* TiMo, (010) film, about 9 Å thick ({110} on the underlying cubic axes), with Cu for the outermost Ti: DFT (PBEsol) mean distance to the nearest neighbour 2.544 Å, height between the outermost atoms 6.544 Å, distance from a replaced site to the nearest atom of the rest of the film 2.598 Å
* MgCd<sub>3</sub>S<sub>4</sub>(010) surface (space group P2<sub>1</sub>/m), 5.7 Å slab: DFT (PBEsol) mean distance to the nearest neighbour 2.601 Å, distance between the film's outermost nuclei 3.800 Å, shortest distance between two atoms 2.456 Å
* Fe (iron) (space group Fm-3m), (001)-oriented surface, 3.4 Å slab: DFT (PBEsol) (remark: doubtful) mean distance to the nearest neighbour 2.252 Å, distance between the film's outermost nuclei 1.475 Å, shortest distance between two atoms 2.252 Å
* anti-CdI2-type tantalum hemicarbide(10-10) surface, 5.4 Å slab: DFT (PBE) mean distance to the nearest neighbour 2.127 Å, distance between the film's outermost nuclei 3.996 Å, shortest distance between two atoms 2.097 Å